DFT results

Q: What does PBEsol give for a (101̄0)-oriented Hf₅MoN₆ surface [P6̄2m, No. 189] (4.6 Å thick layer)?
A: The electron work function is 3.76 eV.